First-principles data

r²SCAN predicts that MnCrF₄ (No. 12) has a density of 3.91 g/cm³, an energy above competing phases of 35 meV/atom and a cohesive energy of 4.50 eV/atom.